r2SCAN gives tetragonal KMnTe2 [I-4m2] a density of 4.31 g/cc, a formation energy with respect to competing phases of 127 meV/atom, an energy of cohesion of 2.90 eV/atom and a total density of states (TDOS) at EF of 0.38 per eV per atom.
r²SCAN+rVV10 gives trigonal SrCu2GeS4 [P3_221] a density of 4.23 g/cc, a formation energy with respect to competing phases of -7 meV/atom and an energy of cohesion of 4.27 eV/atom. Experimentally, SrCu2GeS4 (trigonal) has a density of 4.12 g/cm³ (calculated from X-ray cell).
r2SCAN predicts that rhombohedral Gd2O3 [R-3] has a density of 7.62 g/cc and an energy of cohesion of 7.01 eV/atom. When Gd2O3 (Ia-3) is measured, the density is 7.407 g/cm³ (291 K, pycnometry).
r²SCAN+rVV10 gives cubic ThSb [Fm-3m] a density of 9.18 g/cc, a formation energy with respect to competing phases of -46 meV/atom, an energy of cohesion of 5.66 eV/atom and a total density of states (TDOS) at EF of 0.73 per eV per atom.
r2SCAN predicts that tetragonal SrN2 [I4/mmm] has a density of 4.15 g/cc, a formation energy with respect to competing phases of -185 meV/atom, an energy of cohesion of 4.45 eV/atom and a total density of states (TDOS) at EF of 0.04 per eV per atom.
r²SCAN+U gives NiV4(PO4)6 [P-1] a density of 3.47 g/cc and a formation energy with respect to competing phases of 43 meV/atom.
r2SCAN gives TiMoN2 [Pmmn] a density of 7.39 g/cc, a formation energy with respect to competing phases of 51 meV/atom, an energy of cohesion of 6.17 eV/atom and a total density of states (TDOS) at EF of 0.17 per eV per atom.
PBEsol predicts that Sc4Ag3Zn [P4/mmm] has a density of 6.21 g/cc, a formation energy with respect to competing phases of -1 meV/atom and a total density of states (TDOS) at EF of 0.78 per eV per atom.
r²SCAN+rVV10 predicts that In3Te2Se2 [C2/m] has a density of 6.47 g/cc, a formation energy with respect to competing phases of 34 meV/atom, an energy of cohesion of 3.14 eV/atom and a total density of states (TDOS) at EF of 0.20 per eV per atom.
r2SCAN gives cubic MgHg12 [Im-3] a density of 12.45 g/cc, an energy of cohesion of 0.58 eV/atom and a total density of states (TDOS) at EF of 0.35 per eV per atom.
r²SCAN+U predicts that monoclinic CrP2O7 [P2_1] has a density of 3.04 g/cc and a formation energy with respect to competing phases of 24 meV/atom.
r²SCAN+rVV10 predicts that monoclinic CuCdAlS3 [Cm] has a density of 4.09 g/cc, a formation energy with respect to competing phases of 26 meV/atom and an energy of cohesion of 3.95 eV/atom.
r2SCAN predicts that tetragonal PdAuPb4 [P4/nbm] has a density of 12.50 g/cc, a formation energy with respect to competing phases of 6 meV/atom, an energy of cohesion of 3.27 eV/atom and a total density of states (TDOS) at EF of 0.42 per eV per atom.
r²SCAN+rVV10 gives orthorhombic SiTe2 [Ibam] a density of 4.54 g/cc, a formation energy with respect to competing phases of 32 meV/atom and an energy of cohesion of 3.33 eV/atom. When SiTe2 (CdI2 type, P-3m1) is measured, the density is 4.39 g/cm³ (pycnometry).
r²SCAN+rVV10 predicts that orthorhombic Rb3SbSe4 [Pnma] has a density of 4.04 g/cc, a formation energy with respect to competing phases of -32 meV/atom and an energy of cohesion of 3.04 eV/atom.
r2SCAN predicts that Ag2GaAlO4 [P-3m1] has a density of 6.79 g/cc, a formation energy with respect to competing phases of 9 meV/atom and an energy of cohesion of 4.72 eV/atom.